## single oxygen vacancy with 2 extra H near the amorphous SiO2/amorphous InGaZnO4 heterointerface (model 2), distance from interface 1 into the amorphous SiO2: 5.7 Å
TASK results
remark: one site in one model; shallow levels aren't counted; the passivant doesn't stay bonded at the defect; includes a wider rearrangement of the stack; its depth differs with its charge
equilibrium charge state for E_F = E_VBM of a-InGaZnO4: 4 e
stable defect charge for the Fermi level at the bottom of the conduction band of amorphous InGaZnO4: 0.00 e